First-principles data

r2SCAN gives bismuth magnesium zinc oxide (Bi3MgZn2O8) (P-1, triclinic) a cell volume per atom of 14.6 Å³/atom.